## Y2AgZn4Al3 (space group C222)
r2SCAN meta-GGA results
lattice constant a: 5.863 Å
lattice constant b: 5.883 Å
lattice constant c: 10.77 Å

## CrWTa$_4$ (space group P4/mmm)
r2SCAN meta-GGA results
lattice constant a: 3.190 Å
lattice constant c: 9.763 Å
density: 16.04 g/cm³
mean distance to the nearest neighbour: 2.733 Å
shortest distance between two atoms: 2.701 Å